Calculated properties

Compound; Space group; Method; Density of states at the Fermi energy [per eV per atom]
Co4PtAl5; P4/mmm; r²SCAN; 0.26